At the DFT (r2SCAN) level, trigonal Ba3Sc2MoO9 (P-3m1) shows a polaron-renormalized hole effective mass of 6.3 m_e.
According to r2SCAN+rVV10 and r2SCAN, MgCdGe2As4 (I-4) has a polaron-renormalized hole effective mass of 0.25 m_e.
According to DFT (r2SCAN), orthorhombic CaY2S4 (Pnma) has a polaron-renormalized hole effective mass of 1.4 m_e.
At the r2SCAN+rVV10 and r2SCAN level, monoclinic AgCd2GaSe2S2 (Cm) shows a polaron-renormalized hole effective mass of 0.51 m_e.
According to r2SCAN+rVV10 and r2SCAN, Ca3In2As4 (Pnnm) has a polaron-renormalized hole effective mass of 0.24 m_e.
At the r2SCAN+rVV10 and r2SCAN level, orthorhombic Cd3SeS2 (Fdd2) shows a polaron-renormalized hole effective mass of 1.1 m_e.
At the r2SCAN+rVV10 and r2SCAN level, tetragonal Mg2SnSiAs4 (I-4) shows a polaron-renormalized hole effective mass of 0.59 m_e.
At the DFT (r2SCAN) level, monoclinic Cu2Al2TeS3 (C2) shows a polaron-renormalized hole effective mass of 0.89 m_e.
At the r2SCAN+rVV10 and r2SCAN level, monoclinic AgGaTeS (Cc) shows a polaron-renormalized hole effective mass of 0.36 m_e.
According to r2SCAN+rVV10 and r2SCAN, rhombohedral GeP2S6 (R3) has a polaron-renormalized hole effective mass of 2.8 m_e.
According to DFT (r2SCAN), tetragonal ScNbSi2O8 (I-4m2) has a polaron-renormalized hole effective mass of 6.9 m_e.
At the DFT (r2SCAN) level, monoclinic yttrium disulfide (C2/m) shows a polaron-renormalized hole effective mass of 1.6 m_e.
At the DFT (r2SCAN) level, monoclinic Mg2Si2AsP3 (C2) shows a polaron-renormalized hole effective mass of 0.49 m_e.
At the r2SCAN+rVV10 and r2SCAN level, orthorhombic Ba2OS (Pmn21) shows a polaron-renormalized hole effective mass of 2.7 m_e.
According to r2SCAN+rVV10 and r2SCAN, hexagonal K6CdTe4 (P63mc) has a polaron-renormalized hole effective mass of 2.2 m_e.
According to DFT (r2SCAN), orthorhombic Cu2ZnSiSe2S2 (Fmm2) has a polaron-renormalized hole effective mass of 0.76 m_e.
At the DFT (r2SCAN) level, rhombohedral BiMgO3 (R3) shows a polaron-renormalized hole effective mass of 9.1 m_e.
According to DFT (r2SCAN), beta-NaFeO2-type lithium indium disulfide has a polaron-renormalized hole effective mass of 2.2 m_e.
At the DFT (r2SCAN) level, tetragonal Zn2SnSiAs4 (I-4) shows a polaron-renormalized hole effective mass of 0.37 m_e.
At the DFT (r2SCAN) level, orthorhombic LiB13C2 (Imma) shows a polaron-renormalized hole effective mass of 1.9 m_e.
According to DFT (r2SCAN), orthorhombic LaRhS3 (Pnma) has a polaron-renormalized hole effective mass of 1.4 m_e.
According to DFT (r2SCAN), orthorhombic BaGaON (Pca21) has a polaron-renormalized hole effective mass of 2.4 m_e.
According to DFT (r2SCAN), trigonal MgCd7O8 (P3m1) has a polaron-renormalized hole effective mass of 2.8 m_e.
According to r2SCAN+rVV10 and r2SCAN, CaMg2Bi2 (P-3m1) has a polaron-renormalized hole effective mass of 0.23 m_e.
At the DFT (r2SCAN) level, tetragonal Zr3GeO8 (I-42m) shows a polaron-renormalized hole effective mass of 6.3 m_e.
According to r2SCAN+rVV10 and r2SCAN, rhombohedral BSeF (R3m) has a polaron-renormalized hole effective mass of 0.61 m_e.
At the r2SCAN+rVV10 and r2SCAN level, rhombohedral Bi2GeSe4 (R3m) shows a polaron-renormalized hole effective mass of 0.57 m_e.
According to DFT (r2SCAN), monoclinic Li2In2SiS6 (Cc) has a polaron-renormalized hole effective mass of 2.1 m_e.
At the DFT (r2SCAN) level, orthorhombic calcium erbium sulfide (Pnma) shows a polaron-renormalized hole effective mass of 1.3 m_e.
According to DFT (r2SCAN), monoclinic ZnBe2Te3 (Cc) has a polaron-renormalized hole effective mass of 0.49 m_e.
At the DFT (r2SCAN) level, HgZnS2 (Cm) shows a polaron-renormalized hole effective mass of 0.60 m_e.
According to r2SCAN+rVV10 and r2SCAN, orthorhombic aluminium thiophosphate (P222) has a polaron-renormalized hole effective mass of 2.4 m_e.